First-principles data

Co2GeIn in No. 225
functional: DFT-PBEsol
remark: without LO-TO splitting
highest optical phonon frequency at Γ: 216 cm^-1

Sc2IrZn in Fm-3m
functional: DFT (LDA)
remark: without LO-TO splitting
highest optical phonon frequency at Γ: 273 cm^-1

MgCd2Cl6 in C2/m
functional: rVV10
remark: without LO-TO splitting
highest optical phonon frequency at Γ: 285 cm^-1

Al2AsGa2Sb3 in No. 156
functional: DFT-PBEsol
remark: without LO-TO splitting
highest optical phonon frequency at Γ: 327 cm^-1